First-principles data

Calculations on $\mathrm{Ge_{Sb}}$ (9-fold site) in Co$_6$CaSb$_4$ (space group P-6m2) (1-in-12 replacement) with r2SCAN yield a mean density of states in a window of roughly ±0.4 eV centred on E$_F$ of 0.601 states/eV per atom and a spin polarisation of the electronic states near the Fermi level of -18.16 %.
With LDA, we obtain for $\mathrm{I_{Se}}$ (site 5 of 5) in Pt$_3$ZrSe$_5$Te$_3$ (space group P3m1) (1-in-15 replacement) a mean density of states in a window of roughly ±0.4 eV centred on E$_F$ of 0.379 states/eV per atom.
Calculations on Fe substituting for Cu (site 2 of 3) in SrCa2Cu9 (space group C2/m) (1 in 27) with WC yield a mean density of states in a window of roughly ±0.4 eV centred on E$_F$ of 0.495 states/eV per atom, a spin polarisation of the electronic states near the Fermi level of -13.34 %, a net spin magnetisation per cell of 2.448 μB and a maximum site-projected spin moment of 2.484 μB.
Calculations on Co$_2$ScYMg$_3$ (space group C2/m) with HSEsol+SOC yield a mean density of states in a window of roughly ±0.4 eV centred on E$_F$ of 0.419 states/eV per atom.
With rev-vdW-DF2, we obtain for V2Se (space group P4/nmm) a mean density of states in a window of roughly ±0.4 eV centred on E$_F$ of 0.793 states/eV per atom.
Calculations on $\mathrm{Mn_{Mg}}$ (10-fold site) in SnAuMg$_4$ (space group R-3m) (1-in-16 replacement) with r2SCAN yield a mean density of states in a window of roughly ±0.4 eV centred on E$_F$ of 0.373 states/eV per atom, a spin polarisation of the electronic states near the Fermi level of -6.42 % and a maximum site-projected spin moment of 4.412 μB.
With BEEF-vdW, we obtain for a neutral Pb-on-Zr antisite (8-fold site) in Zr5Pb3Sb (space group P63/mcm) (36-atom cell) a mean density of states in a window of roughly ±0.4 eV centred on E$_F$ of 0.595 states/eV per atom.
With AM05, we obtain for Sr3Ga2As4 (space group C2/m) a mean density of states in a window of roughly ±0.4 eV centred on E$_F$ of 0.102 states/eV per atom.